crystal	case	functional	remark	result
interstitial H near the interface of HfO2 on In-terminated InP(001)	1.5 Å into the InP from interface 2, the lower cation-terminated (001) face of InP against HfO2, bonded to 1 P at charge +1, bonded to 1 P at charge -1	HSE	one site in one model; a charge may be bound only by the small cell; this method missed its lab check	A_iso(115In) of the atom with the highest spin population, q = 0 4214.6 MHz
interstitial H atom near the interface of Al0.25Ga0.75N strained in-plane to GaN(0001)	2.5 Å from interface 2 toward the GaN bulk, N-polar GaN(000-1) in contact with Al0.25Ga0.75N, +1 charge state bonded to 1 N, -1 charge state bonded to 3 Ga	HISS	one site in one model; the same calculation in HSE06 missed its lab check	spacing of the (q/q−1) and (q+1/q) charge transition levels, U_eff = ε(q/q−1) − ε(q+1/q), at q = 0 -1.89 eV
reaction Mo(N(CH3)2)3(NH)* + H* → Mo(N(CH3)2)2(NH)* + HN(CH3)2* on Mo/N-terminated β-Mo2N(001)	-	r2SCAN+rVV10//rev-vdW-DF2	the same calculation in rev-vdW-DF2 missed its lab check; the saddle is only one stage's, and another may be higher; DFT didn't follow the whole path	activation energy relative to the separately adsorbed reactants 1.34 eV
aqueous [MoCl2(OH)2(H2O)2]⁻	octahedral, quartet	ωB97M-V/SMD//B3LYP-D4 with no outer waters	-	HOMO eigenvalue -7.276 eV; LUMO level (possibly a diffuse orbital) 0.607 eV; ΔG_solv (implicit solvent) -363.0 kJ/mol; magnitude of the dipole moment with the center of mass as origin 13.74 D
clean NiSi(010) surface (indexed in Pnma with b as the shortest axis)	surface Si atom (bonded to 4 Ni and Si, and to C of the adsorbate; 0.1 Å above the adsorbate-free surface's top heavy atom) beside intact adsorbed MgCp2, 0.89 nm⁻² coverage	PBEsol ΔSCF on r2SCAN+rVV10 geometries	its lab check passed, but had no case like this; the thin slab distorts; the surface is metastable, as it has a lower form; partly dissociated, with a bond stretched by over 18%; at best metastable, as a reacted form is lower	EB(Si 2p3/2) (EF = 0, calibrated to one experimental line) 99.79 eV; silicon 2p3/2 core-electron binding energy shift (ΔCEBE) from the same level in the substrate 0.03 eV
NiCp adsorbed on Al/Ni-terminated NiAl(110) precovered with 1.8 Ni(Cp) per nm²	lateral cell area: 1.64 nm²	optB88-vdW//rev-vdW-DF2	the same calculation in rev-vdW-DF2 missed its lab check on clean surfaces; the clean surface's cell may differ in width	change in adsorption energy relative to the clean surface (positive = weaker binding) 0.05 eV
clean copper (111) surface	methoxo(methyl)bis(methylcyclopentadienyl)hafnium adsorbed on a full inhibitor layer of pyridine (bound by pyridine → C5H4N* + ½ H2; 4.7 per nm²), at a gas pressure of 10 Pa, in a 1.48 nm² simulation cell	transition-state theory on optB88-vdW//r2SCAN+rVV10	not checked against measurements; with estimated vibrations	log₁₀ of the equilibrium fractional surface coverage of the undissociated molecule at 250 °C, reactions excluded -7.3
a-In–Ga–Zn–O with cation ratio In:Ga:Zn = 5:1:3	O atom (bonded to 3 In; to 3 In and 1 Ga without the defect; 3.08 Å from the defect) at an O vacancy (charge +2; the missing O was bonded to 3 In and 1 Zn; nearest metals In at 2.3 Å, In at 2.7 Å, Zn at 2.7 Å, In at 2.8 Å and In at 3.4 Å)	HSE06 on r2SCAN geometries	such values missed their lab check; a learned potential made the glass; includes a lasting rearrangement of the glass	¹⁷O quadrupolar coupling constant C_Q 4.83 MHz